Experiment gives unstrained Ta2O5 (phase not stated) a band gap of 4.0 eV (approximate). We ran HSE06 hybrid DFT on Ta$_{2}$O$_{5}$ in Pnma, No. 62 (keeping the V$_{2}$O$_{5}$ lattice) and found that its theoretical VBM–CBM gap is 4.78 eV. We ran TASK on BeZnTe2 in Cm and found that its theoretical VBM–CBM gap is 2.81 eV. When YPd$_{5}$Al$_{4}$ in P4/mmm, No. 123 (-1.5% uniaxial deformation along [100]) is calculated with HSE06 hybrid DFT, the theoretical VBM–CBM gap is 0.00 eV. We ran GAM on Hg$_{3}$SSe$_{2}$ in P3m1, No. 156 (+2% uniaxial deformation along [0001]) and found that its theoretical VBM–CBM gap is 0.00 eV. We ran vdW-DF2 on Mo$_{2}$VSe$_{2}$Te$_{4}$ in P3m1, No. 156 (+2% biaxial strain parallel to (0001)) and found that its theoretical VBM–CBM gap is 0.00 eV. We ran GW (G₀W₀@r2SCAN) on Mn3MgSeSTe2 in Cm and found that its theoretical VBM–CBM gap is 1.96 eV. We ran r2SCAN+rVV10 on ZrSnS$_{4}$ in Imm2, No. 44 (keeping the ZrSnSe$_{4}$ lattice) and found that its theoretical VBM–CBM gap is 1.55 eV. We ran rev-vdW-DF2 on Ga$_{3}$AlTeSe$_{3}$ in P3m1, No. 156 (+1.5% biaxial strain parallel to (0001)) (remark: doubtful: the gap is so narrow that the bands may be crossed or inverted) and found that its theoretical VBM–CBM gap is 0.14 eV. We ran HSE06 hybrid DFT on CsRbCu$_{2}$F$_{6}$ in I422, No. 97 (external pressure of 6 GPa) and found that its theoretical VBM–CBM gap is 0.00 eV. When IrCo$_{3}$CuAl$_{3}$ in P4mm, No. 99 is calculated with HSE06 hybrid DFT, the theoretical VBM–CBM gap is 0.00 eV. We ran HSE06 hybrid DFT on CaAlCl$_{6}$ in Fm$\bar{3}$m, No. 225 and found that its theoretical VBM–CBM gap is 0.00 eV. When C$_{2}$H$_{12}$F$_{6}$N$_{6}$Ti in C2/m, No. 12 (external pressure of 4 GPa) is calculated with sX-LDA, the theoretical VBM–CBM gap is 3.59 eV. Experimentally, unstrained WSe2 (layer-type, P63/mmc) has a band gap of 1.2 eV. When WSe$_{2}$ in P$\bar{6}$m2, No. 187 ([11$\bar{2}$0]–[1$\bar{1}$00] shear strain: +5.4%) is calculated with HSE06 hybrid DFT, the theoretical VBM–CBM gap is 1.61 eV. When ScInS$_{2}$ in R$\bar{3}$m, No. 166 is calculated with B1WC, the theoretical VBM–CBM gap is 0.86 eV. When Mg$_{5}$In in Amm2, No. 38 is calculated with HSE06 hybrid DFT, the theoretical VBM–CBM gap is 0.00 eV. In experiments on unstrained Cu2ZnGeSe4 (phase not stated), the band gap is 1.6 eV (direct). We ran HISS+SOC on stannite Cu$_{2}$ZnGeSe$_{4}$ in I$\bar{4}$2m, No. 121 (+2% uniaxial deformation along [110]) and found that its theoretical VBM–CBM gap is 1.25 eV. We ran HSE06+D3(BJ) on ZrPt$_{2}$Se$_{6}$ in C2/m, No. 12 and found that its theoretical VBM–CBM gap is 0.94 eV. When TaRuCoGa in F$\bar{4}$3m, No. 216 is calculated with HISS, the theoretical VBM–CBM gap is 0.00 eV. We ran r2SCANh on HgZn3S2Te2 in R3m and found that its theoretical VBM–CBM gap is 0.27 eV. We ran PBEsol+SOC on Be$_{8}$ZrTa$_{3}$ in Fmmm, No. 69 and found that its theoretical VBM–CBM gap is 0.00 eV. We ran TM on Ca$_{2}$SiSe$_{4}$ in P2$_{1}$/m, No. 11 (keeping the Ca$_{2}$SiS$_{4}$ lattice) and found that its theoretical VBM–CBM gap is 1.56 eV. When VSnSe4 in C2/m (on the lattice of VPtSe4) is calculated with N12, the theoretical VBM–CBM gap is 0.00 eV. Measurements on unstrained SiSe2 (phase not stated) find a band gap of 2.4 eV. When SiSe$_{2}$ in P$\bar{3}$m1, No. 164 (+2.25% biaxial strain parallel to (0001)) is calculated with HSE06+D3, the theoretical VBM–CBM gap is 1.25 eV. We ran HSE12 on C$_{16}$H$_{4}$F$_{6}$P$_{2}$Se$_{2}$ in P$\bar{1}$, No. 2 (external pressure of 1.5 GPa) and found that its theoretical VBM–CBM gap is 2.07 eV. When HfSn2Te6 in C2/m (-0.5% uniaxial strain along [001]) is calculated with rev-vdW-DF2, the theoretical VBM–CBM gap is 0.00 eV. When WIr$_{5}$ in Amm2, No. 38 (-1.2% biaxial strain parallel to (100)) is calculated with OFR2, the theoretical VBM–CBM gap is 0.00 eV. When Bi$_{2}$Ga$_{2}$Te$_{3}$S$_{3}$ in Pm, No. 6 is calculated with HSE06+D3, the theoretical VBM–CBM gap is 0.49 eV. We ran mBEEF on NbW in Cmmm, No. 65 and found that its theoretical VBM–CBM gap is 0.00 eV. When Fe$_{6}$PtGe in P4/mmm, No. 123 is calculated with PBEsol+DMFT, the theoretical VBM–CBM gap is 0.00 eV. We ran HISS on Sr$_{2}$BiI in Imma, No. 74 and found that its theoretical VBM–CBM gap is 1.02 eV. We ran SCAN0 on Mg$_{8}$SSe$_{7}$ in P3m1, No. 156 and found that its theoretical VBM–CBM gap is 4.74 eV. We ran GGA-PBEsol on In$_{4}$AlN$_{3}$As$_{2}$ in Cm, No. 8 (keeping the In$_{4}$AlN$_{3}$P$_{2}$ lattice) and found that its theoretical VBM–CBM gap is 0.00 eV.